Simulation summary

1. shandite-type SnInCo$_{3}$S$_{2}$: hybrid DFT (HSE06) computed E$_{g}$ (direct) 0.83 eV
2. Sn$_{5}$Co$_{2}$La$_{4}$ (space group C2/m): DFT (r2SCAN) mean E$_{vac}$ for a set of vacancies 1.43 eV
3. CdLaCsSe$_{3}$ (space group Cmcm): hybrid DFT (HSE06) magnetization M 0.00 Bohr magnetons per atom
4. ReZn$_{3}$Cd$_{8}$Te$_{12}$ (space group P1): r²SCAN+rVV10 highest magnetic moment on any atom 2.95 μB, magnetic polarization J 0.00 T, lowest energy among non-FM spin configurations, referenced to FM -18.9 meV per magnetic atom